Calculated properties

[rev-vdW-DF2] SbBN2 (Cmm2, no. 35), lattice fixed to that of AlBN2: density of electronic states g(E) within roughly 0.4 eV on either side of the Fermi level = 0.220 states/eV per atom